{"formula": "LaCrH6", "sg": "R-3m", "xc": "TM", "maximum site-projected spin moment [Bohr magnetons]": 2.754}